{"compound": "monoclinic CeKBr3", "space_group": "C2/m, #12", "method": "r2SCAN+U", "formation energy [eV/atom]": -2.00}
{"compound": "orthorhombic Ga3Au5Ba", "space_group": "Cmcm, #63", "method": "r2SCAN meta-GGA", "absorption of a small sphere in water (400 to 700 nm) [μm²/μm³]": 21, "absorption of a small sphere in water (700 to 1350 nm) [μm²/μm³]": 3.9}
{"compound": "monoclinic AlZn6Cu2", "space_group": "C2/m, #12", "method": "r2SCAN meta-GGA", "colour CIELAB (L*)": 93, "colour CIELAB (a*)": -1, "colour CIELAB (b*)": 3, "colour CIELAB (C*)": 3}
{"compound": "orthorhombic zirconyl fluoride (ZrOF2)", "space_group": "Pca2_1, #29", "method": "r2SCAN+rVV10", "remark": "elastically unstable", "elastic constant (C11) [GPa]": 189, "elastic constant (C12) [GPa]": 6.1, "elastic constant (C13) [GPa]": 73.7, "elastic constant (C22) [GPa]": 60.5, "elastic constant (C23) [GPa]": 5.2, "elastic constant (C33) [GPa]": 229}
{"compound": "Al3(PO4)2F3·7H2O", "space_group": "P-1", "method": "r2SCAN+rVV10", "electron effective mass [m_e]": 0.56}
{"compound": "InCr3Se3", "space_group": "P63/m", "method": "r2SCAN meta-GGA", "band centre from the valence band top (filled shells, Se 4p) [eV]": -3.29}
{"compound": "monoclinic Ti3Mg2O8", "space_group": "C2/m, #12", "method": "r2SCAN shifted to the HSE06 gap", "refractive index at long wavelengths": 2.11, "electronic permittivity": 4.45, "refractive index at 589 nm": 2.17, "birefringence at long wavelengths": 0.134, "birefringence at 589 nm": 0.148, "Abbe number": 24}
{"compound": "orthorhombic CuCoMg", "space_group": "Imma, #74", "method": "r2SCAN meta-GGA", "nearest neighbours (Co–Co) [Å]": 2.39, "nearest neighbours (Co–Cu) [Å]": 2.44, "nearest neighbours (Mg–Co) [Å]": 2.82}
{"compound": "tetragonal Al3In4ZnBa2", "space_group": "P-4m2, #115", "method": "r2SCAN meta-GGA", "states at the Fermi level per eV per atom of its element (Ba 5d)": 0.29, "states at the Fermi level per eV per atom of its element (Zn 3d)": 0.008, "states at the Fermi level per eV per atom of its element (In 5s)": 0.051, "states at the Fermi level per eV per atom of its element (In 5p)": 0.30, "states at the Fermi level per eV per atom of its element (Al 3p)": 0.24}
{"compound": "rhombohedral PuCeP2", "space_group": "R-3m, #166", "method": "HSE06 hybrid DFT", "calculated band gap [eV]": 0.00}
{"compound": "orthorhombic CuRhHf", "space_group": "Cmcm, #63", "method": "r2SCAN meta-GGA", "resistivity times mean free path along worst axis [×10⁻¹⁶ Ω m²]": 15.1}
{"compound": "rhombohedral Co2HfThH6", "space_group": "R-3m, #166", "method": "r2SCAN meta-GGA", "interband ε2 (3 eV)": 11, "interband ε2 (5 eV)": 7.3}